DFT results

According to DFT (r2SCAN), KMgCuS2 [P2/c, #13] (at 1.5 GPa) has an atomic volume of 22.2 Å3/atom.
At the r²SCAN+rVV10 level, Fe8Ga2AlZn [P-1, #2] shows a net spin moment of 1.61 μB per atom.